DFT results

rhombohedral yttrium oxyfluoride (0001) with an orthorhombic dicalcium silicide (100) overlayer by r²SCAN+rVV10 => interface separation energy 0.458 J/m^2, shortest film–substrate distance 2.26 Å, interface dipole (ID) 0.753 eV